{"compound": "tetragonal Fe2OCl4·4H2O", "space_group": "P-42m", "system": "double counting: following, kelvin: 600", "method": "PBEsol+DMFT at 600 K, paramagnetic", "DMFT-calculated electronic gap of the paramagnet [eV]": 4.0, "largest PM-state long-lived site magnetic moment along one axis calculated with DMFT [Bohr magnetons]": 4.7, "largest DMFT instantaneous on-site magnetic moment (z component) [Bohr magnetons]": 4.72}
{"compound": "orthorhombic CsOCN (cesium cyanate)", "space_group": "Ima2", "method": "DFT-r2SCAN", "mean atomic volume [Å³/atom]": 21.3}
{"compound": "orthorhombic Cs2NiO3", "space_group": "Cmcm", "method": "DFT-r2SCAN", "maximum local moment m_max [Bohr magnetons]": 1.79, "spontaneous magnetization [T]": 0.00, "ferromagnetic stabilization energy relative to the lowest competing magnetic order [meV per magnetic atom]": -274}
{"compound": "rhombohedral FeCrO3", "space_group": "R3c", "method": "r²SCAN+U", "net magnetization [μB per atom]": 0.00}
{"compound": "orthorhombic Sm4Tl3Si2", "space_group": "Cmmm", "method": "DFT-PBEsol", "remark": "4f moments left out", "net magnetization [μB per atom]": 0.00}
{"compound": "trigonal Cd2V2O7 (cadmium pyrovanadate)", "space_group": "P-31m", "method": "r²SCAN+U", "E_hull (compound itself excluded from the hull) [meV atom⁻¹]": 44}
{"compound": "orthorhombic Cs2SrPbSn3", "space_group": "Pmn21", "method": "DFT-HSE06", "theoretical minimum direct band gap [eV]": 1.08}
{"compound": "Re3B", "space_group": "Pnma", "method": "DFT-PBE", "net magnetization [μB per atom]": 0.00}